[r2SCAN meta-GGA] CuInSSe [I212121, No. 24], -2.25% [001] uniaxial strain (remark: without LO-TO splitting): highest optical phonon frequency at Γ = 300 cm⁻¹